DFT results

formula, symmetry, method, result
Ba₃Au₃C₁₆, Pmm2, r2SCAN+rVV10, magnetic moment 0.00 μB/atom
Mn₂AlTe₄, Pnma, r2SCAN, magnetic moment 1.29 μB/atom
Ti₂SnO₅, Pbam, r2SCAN, volume 12.4 Å³/atom
CaCoP, Pnma, r2SCAN, volume 18.2 Å³/atom
YSi₄, P-3m1, r2SCAN, magnetic moment 0.00 μB/atom
NaBiTiO4, P21/c, r2SCANh, formation energy -2.32 eV/atom
MoZn₄In₇Sn₄P₁₆, P-4, r2SCAN, magnetic moment 0.00 μB/atom
(130) Sc₃O₄ surface, Cmcm, r2SCAN, surface energy 1.29 J/m2
ZrTaSi₂PS, P4/nmm, r2SCAN, bulk modulus 144 GPa
Ba2SrLa2Cu2Ti3O15, Pc, r2SCAN+U, density 6.23 g/cm³; energy above competing phases 15 meV/atom; states at Fermi level 0.04 per eV per atom
TlNb₃O₈, P2₁/m, r2SCAN+rVV10, computed band gap 2.64 eV
lithium permanganate, Cmcm, r2SCAN+rVV10, formation energy -1.53 eV/atom
Ba₂SnTe₄, Ama2, r2SCAN+rVV10, volume 40.2 Å³/atom
NbOsAs, F-43m, HSE06, computed least direct gap 2.18 eV; computed band gap with spin-orbit coupling 0.92 eV
SrTa₂N₄, Cmcm, r2SCAN+rVV10, formation energy -1.38 eV/atom
Hf₂Zr₄Pb₃C₄, P-6m2, r2SCAN, formation energy -0.80 eV/atom